Computed values

Calculations on monoclinic Al2 Cd3 P4 in C2/c, No. 15 with DFT (PBEsol) yield a bulk modulus B of 45 GPa.

Calculations on monoclinic Mg6 Se1 Te5 in C2/m, No. 12 (-3.6% axial strain in the [010] direction) with WC yield a strain energy per atom of 8.933 meV/atom and a uniaxial stress (+ tensile, − compressive) of -3.229 GPa.

With DFT (PBEsol), we obtain for Mn3Sb in Cmcm (remark: doubtful: it relaxed to a cell whose proportions differ from the given one's by over 8%) a density of states N(E) averaged over approximately EF ± 0.2 eV of 0.880 states/eV per atom, a degree of spin polarisation around EF of 16.79 % and a maximum local spin moment of 3.093 μ_B.

Calculations on triclinic Cr3 Ni1 P4 in P-1, No. 2 with DFT (PBEsol) (remark: not the ground state) yield a density of states N(E) averaged over approximately EF ± 0.4 eV of 0.727 states/eV per atom, a degree of spin polarisation around EF of -0.89 %, a maximum local spin moment of 1.281 μ_B and a relative energy E_rel (reference: Pm ordering) of 26.02 meV/atom.

With PET-OMat-S (machine-learned potential), we obtain for tetragonal Al4 Se2 Si1 Sn1 in I-4, No. 82 a formation energy of -0.25 eV per atom.

Calculations on trigonal Al2 Ir3 Mn1 in P-3m1, No. 164 (↑↑↓↓ spin order) with N12 yield a maximum local spin moment of 3.374 μ_B.

With WC, we obtain for trigonal Pb2 Se3 Te1 Zn2 in P3m1, No. 156 a computed Eg^dir of 1.089 eV.

With DFT (PBEsol), we obtain for monoclinic As1 Ni1 Ta2 in P21/m, No. 11 a density of states N(E) averaged over approximately EF ± 0.2 eV of 0.516 states/eV per atom.

Calculations on SrFeBi2O6 in R3 with MS1 yield a maximum local spin moment of 4.042 μ_B.

With HISS, we obtain for CaInSn in P63/mmc (remark: doubtful) a density of states N(E) averaged over approximately EF ± 0.2 eV of 0.259 states/eV per atom.

With hybrid DFT (HSE06), we obtain for tetragonal Al1 Pd6 Te1 in P4/mmm, No. 123 a bulk modulus B of 160 GPa.

With TPSSh, we obtain for orthorhombic Mg1 S4 Ta2 in Imm2, No. 44 (pressurized to 4 GPa) a computed Eg^dir of 0.979 eV.

With rVV10, we obtain for Pb4H6Cl10Si4 in P-1 (-3.6% uniaxial strain along [100]) a harmonic average of the effective mass of holes over crystal directions of 3.876 m0, a strain energy per atom of 1.768 meV/atom and a uniaxial stress (+ tensile, − compressive) of -0.371 GPa.

Calculations on cubic Ni4 Sb1 Zr1 in F-43m, No. 216 with PBEsol+DMFT yield a largest screened d-shell local moment in the paramagnetic phase of 0.137 μ_B, a highest instantaneous on-site magnetic moment of the d electrons of 1.006 μ_B and a quasi-particle mass in units of the bare band mass of 1.572.

Calculations on BeMnO2 in I-42d with DFT (PBEsol) (remark: not the ground state) yield a lowest Γ-point phonon frequency excluding acoustic modes (imaginary reported as negative) of 178.6 cm^-1.

With DFT (r2SCAN), we obtain for MgZrRhIn in F-43m a bulk modulus B of 124 GPa.

With SevenNet-l3i5 (machine-learned potential), we obtain for rhombohedral Ga2 In2 Se1 Te3 in R3m, No. 160 (-3.6% (0001) biaxial strain, out-of-plane dimension fixed) a strain energy per atom of 22.71 meV/atom and an average in-plane stress (σxx + σyy)/2 (tensile > 0) of -3.928 GPa.

With BLYP, we obtain for trigonal Ge1 O6 Ta1 Y1 in P312, No. 149 (remark: doubtful: it includes the strain energy of another functional's geometry) a relative energy E_rel (reference: P-31c ordering) of 1.837 meV/atom.

With hybrid DFT (HSE06), we obtain for Ba4Cu2Au in P1 (P1 order) (remark: doubtful: it includes the strain energy of another functional's geometry) a relative energy E_rel (reference: C2/m ordering) of -0.402 meV/atom.

With MACE-MPA-0 (machine-learned potential), we obtain for tetragonal Ba2 Br1 Cl1 Cu1 O2 in I4mm, No. 107 (remark: without LO-TO splitting) a highest-frequency Γ mode without LO–TO splitting of 338 cm^-1.

Calculations on tetragonal Ag1 Bi2 Cu1 O2 S2 in P-4m2, No. 115 with DFT-LDA yield a computed Eg^dir of 0.590 eV.

Calculations on RbLiPbF6 in P312 with hybrid DFT (HSE06) yield an electron effective mass m* of 1.08 m0.

Calculations on monoclinic Al2 Ga1 N4 Y1 in C2/m, No. 12 with SevenNet-0 (machine-learned potential) yield a cell volume per atom of 10.6 Å³ per atom.

Calculations on cubic Ni5 U1 in F-43m, No. 216 (+3% biaxial strain parallel to (001)) with DFT (PBEsol) yield a lowest Γ-point phonon frequency excluding acoustic modes (imaginary reported as negative) of 79.68 cm^-1.